DFT results

formula & method & largest local magnetic moment (spin contribution) [μB] & expt. \\
\hline
NiAs-type CrTe & HSE06 & 3.970 & ordered moment 2.45 μB (NiAs type, for Cr) \\